Calculated properties

MACE-MPA-0 (machine-learned potential) run on In₃AlO₆ (R3), -2.4% equibiaxial strain in (0001) finished: lowest optical phonon at the zone centre (negative if imaginary) = 131.0 cm⁻¹
SevenNet-l3i5 (machine-learned potential) run on TiSTe, sheet, -2% biaxial strain in its plane finished: lowest optical phonon at the zone centre (negative if imaginary) = 86.26 cm⁻¹
r2SCAN meta-GGA run on Ga₂PAs (Pmn2₁), +2% equibiaxial strain in (001) finished: lowest optical phonon at the zone centre (negative if imaginary) = 81.20 cm⁻¹, mean electronic relative permittivity = 10.63, long-wavelength refractive index (mean over directions) = 3.260
GGA-PBE run on InAlS3 (R32) finished: lowest optical phonon at the zone centre (negative if imaginary) = 81.79 cm⁻¹